First-principles data

compound & space group & functional & remark & magnetization M [μB/atom] \\
\hline
silver gallium rhodium sulfide (Ag$_8$GaRh$_7$S$_{16}$) & C2/m, #12 & r²SCANh & - & 0.00 \\
Mn$_2$O(PO$_4$) & C2/c, #15 & r²SCAN+U & - & 0.00 \\
Cu$_2$CdGeTe$_2$S$_2$ & Fmm2, #42 & r²SCAN+rVV10 & - & 0.00 \\
lithium manganese fluoride (Li$_2$Mn$_5$F$_{12}$) & C2/m, #12 & r²SCAN+U & the magnetic order is undecided & 0.00 \\
PtS & R-3m & vdW-DF-cx & - & 0.00 \\
Bi2MnScO6 & C2/c & HSE06 & - & 0.00 \\
rubidium arsenide (Rb$_3$As) & P6$_3$/mmc, #194 & optB86b-vdW & - & 0.00 \\
Sc$_2$Rh$_3$Au$_3$ intermetallic & Pmmm, #47 & r²SCAN+rVV10 & - & 0.00 \\
Cs2SnF6 & P-3m1 & r2SCAN & - & 0.00 \\
ZnCoB$_4$C$_{16}$N$_{16}$ & P-3m1, #164 & r²SCAN+rVV10 & the magnetic order is undecided & 0.08 \\
Al31BC16Se8S8 & P1 & r²SCANh & - & 0.00 \\
Ti$_6$C$_2$N & P4$_2$/mnm, #136 & r2SCAN & - & 0.00 \\
silver tin selenide (Ag$_3$Sn$_4$Se$_8$) & C2/m, #12 & r2SCAN & - & 0.00 \\
Cu$_2$ZnSnSe$_2$S$_2$ & Fmm2, #42 & r²SCAN+rVV10 & - & 0.00 \\
Ni$_5$Ir$_3$ intermetallic & Cmmm, #65 & r2SCAN & - & 0.34 \\
In3Al8BiP12 & P1 & r2SCAN & - & 0.00 \\
praseodymium rhenium oxide (Pr$_3$Re$_2$O$_{10}$) & C2/m, #12 & r²SCAN+rVV10 & 4f moments left out & 0.00 \\
scandium niobium silicide (ScNbSi) & P4/nmm, #129 & r2SCAN & the magnetic order is undecided & 0.20 \\
strontium zinc niobium oxide (Sr$_5$ZnNb$_{36}$O$_{96}$) & Pm, #6 & r2SCAN & - & 0.00 \\
magnesium mercury telluride (MgHg$_2$Te$_3$) & P3m1, #156 & r²SCAN+rVV10 & - & 0.00 \\
Mg$_3$Cd intermetallic & P6$_3$/mmc, #194 & r2SCAN & - & 0.00 \\
lead hafnium oxide (PbHf$_2$O$_5$) & Pmmn, #59 & r2SCAN & - & 0.00 \\
Fe$_7$Tc(AsO$_4$)$_8$ & Pm, #6 & r²SCAN+U & the magnetic order is undecided & 0.02 \\
V3GeC & Cmcm & r²SCAN+rVV10 & - & 0.00 \\